the study of a defect in DD-RSH-CAM (on r2SCAN's structures) gives F(O) in Li2Al2Si3O10 (P-1) a depth of the defect donor level below the conduction band edge (DD-RSH-CAM functional) of 1.49 eV and a defect acceptor level above the VBM (DD-RSH-CAM) of 8.22 eV.

the study of a defect in DD-RSH-CAM (on r2SCAN+rVV10's structures) predicts that H(i) in Tl2SiSe3 (P-1) has a depth of the defect donor level below the conduction band edge (DD-RSH-CAM functional) of 1.07 eV, a defect acceptor level above the VBM (DD-RSH-CAM) of 1.12 eV and a deepest defect level from the nearest band edge (DD-RSH-CAM) of 1.07 eV.

the study of a defect in DD-RSH-CAM (on r2SCAN's structures) predicts that H(i) in hexagonal lithium peroxide has a depth of the defect donor level below the conduction band edge (DD-RSH-CAM functional) of 5.50 eV, a defect acceptor level above the VBM (DD-RSH-CAM) of 3.17 eV and a deepest defect level from the nearest band edge (DD-RSH-CAM) of 3.17 eV.